First-principles data

With DFT-r2SCAN, we obtain for RbPb₂F₇ (No. 65) a bare conduction-electron plasma energy E_p of 2.44 eV, a lowest principal unscreened plasma frequency of 1.56 eV, a first (lowest) plasmon energy of 2.06 eV, an interband threshold energy E_ib of 4.72 eV, a transparency bandwidth above the plasmon resonance of 2.67 eV and a solar absorptance of an opaque sample of 67 %.

With DFT-r2SCAN, we obtain for Sc₂RhCuAl₄ (No. 38) a g(E_F) of 0.42 per eV per atom.